DFT results

Task: estimate the r²SCAN shifted to the HSE06 gap result for Ba3SrMg4F16 [Cm].
Answer: long-wavelength index of refraction 1.47, high-frequency dielectric constant ε∞ 2.16, index of refraction n for 589 nm light 1.47, zero-frequency electronic birefringence Δn(0) 0.015, Δn at 589 nm 0.016 and Abbe value 100

Task: estimate the r2SCAN result for LiBaMnS3 [P21/m].
Answer: average net Bader charge per Li atom 0.89 e, average net Bader charge per Ba atom 1.53 e, average net Bader charge per Mn atom 1.26 e and average net Bader charge per S atom -1.23 e

Q: What does r2SCAN give for Nb2MoRh [No. 123]?
A: The hyperbolic window width is 0.00 eV and the average interband ε₂ between 800 and 2500 nm is 44.

Q: What does r2SCAN give for MgHf3Pt2 [No. 26]?
A: The plasma energy is 2.28 eV, the r.m.s. Fermi speed is 2.62 ×10⁵ m/s, the ρλ is 29.0 ×10⁻¹⁶ Ω m², the min. plasma freq. is 1.71 eV, the maximum plasma energy ħω_p is 2.92 eV and the best-axis ρλ is 20.6 ×10⁻¹⁶ Ω m².